Calculated properties

crystal & system & functional & remark & result & expt. \\
\hline
BN monolayer on a polar CuInP₂Se₆ monolayer & (√7×√7)R19° on (1×1), polar layer strained to fit, with BN on its Cu-bearing face and its dipole pointing toward that face & rev-vdW-DF2 & not checked against measurements & valence band offset (BN's edge minus the polar layer's) -0.382 eV; valence band edge of BN relative to the vacuum below the polar layer -6.497 eV & - \\
clean (110) surface of tungsten & reaction ZrCp(NMe2)3 → C11H22N3Zr* + H* (by C-H scission; ZrCp(NMe2)3 = (cyclopentadienyl)tris(dimethylamido)zirconium) at a full inhibitor layer of aniline (bound by aniline → C6H6N* + ½ H2; 2.0 per nm²), at a gas pressure of 10 Pa, in a 1.48 nm² simulation cell & transition-state theory on rev-vdW-DF2//r²SCAN+rVV10 & not checked against measurements; its electronic state is in doubt; with estimated vibrations & Arrhenius activation energy of the reaction from the adsorbed state (250 °C) 0.44 eV; log10 of the rate constant of the reaction from the adsorbed state in s⁻¹ (250 °C) 3.7 & - \\
gas-phase bond fission of SiHFClI yielding SiHFCl + I & - & r²SCAN-D4//ωB97X-D3(BJ) & not checked against measurements & bond dissociation energy at 0 K 3.16 eV & - \\
In₂O₃ in the amorphous phase & In atom (neighbours O at 2.11, 2.21, 2.22, 2.23, 2.45 and 2.51 Å; H at 1.92 Å; nearest metal In at 3.33 Å; 1.92 Å from the defect) at an O vacancy holding one H (charge -1; as H on metal; the missing O was bonded to 3 In; nearest metals In at 1.8 Å, In at 1.9 Å, In at 2.2 Å, In at 3.5 Å and In at 3.5 Å) & HSE06 ΔSCF on r²SCAN geometries & not checked against measurements; a learned potential made the glass; it may ionize in a larger cell; metals trap two of the electrons, and in HSE06 such forms are almost never as stable as charge +1; without the cell's charged background, about 0.2 eV higher per unit of positive charge & core-level In 3d binding-energy shift (relative to its element's mean in the defect-free film) -0.06 eV & - \\
cyclo[C(C(CH₂)(CH₃))CHCHC(CH₃)CHCH]* → cyclo[C(C(CH)(CH₃))CHCHC(CH₃)CHCH]* + H* on Ru(101̄1) & - & harmonic transition-state theory on r²SCAN+rVV10//rev-vdW-DF2 & the same calculation in rev-vdW-DF2 missed its lab check on barriers & log10 of the forward rate constant in s⁻¹ (200 °C) 9.6; log10 of the forward rate constant in s⁻¹ (300 °C) 10.3; log10 of the forward rate constant in s⁻¹ (400 °C) 10.8; log10 of the backward rate constant in s⁻¹ (300 °C, per site at unit coverages) 6.9; log10 of the reaction probability per collision from the gas (300 °C) 0.0 & - \\
the gas-phase dissociation InH3(NHMe2) → InH2(NHMe2) + H & - & PBE0-D3(BJ)//ωB97X-D3(BJ) & not checked against measurements & bond dissociation energy at 0 K 3.05 eV & - \\
GaP & Ti_Ga, lowest-energy configuration for each charge state & r²SCAN & not checked against measurements & transition level above valence band (0/-1) 1.27 eV; pressure coefficient of the transition level's height above the valence band (0/-1) 2 meV/GPa; pressure coefficient of the transition level's depth below the conduction band (0/-1) -21 meV/GPa & GaP (F-43m): defect level below the conduction band 0.5 eV (for Ti, acceptor, substitutional, DLTS and DLOS) \\
V_O defect in amorphous In-Ga-Zn oxide, In/Ga/Zn = 1/4/1 & number of atoms: 174, sample index: 4 & HISS + transition-state theory with r²SCAN prefactors & a learned potential made the glass; not checked against measurements & log10 of the defect's diffusivity in cm²/s (charge +2, at 100 °C) -19.7; log10 of the defect's diffusivity in cm²/s (charge +2, at 200 °C) -15.7; log10 of the defect's diffusivity in cm²/s (charge +2, at 300 °C) -13.2; log10 of the defect's diffusivity in cm²/s (charge +2, at 400 °C) -11.4 & - \\